DFT results

(001)-oriented NaRbS$_{2}$Zn surface (No. 15), 10.6 Å thick film
functional: HSE06
calculated smallest direct gap: 3.154 eV